Compound  Symmetry  Case  Method  Result
Mo2ZrO8  P-3m1  ultrathin sheet, 1-layer-thick film  PBE+D3(BJ)  electron affinity χ 5.54 eV
Nb4CN(010) slab  P21/m  9.3-Å-thick slab  r2SCAN+rVV10  workfunction 3.55 eV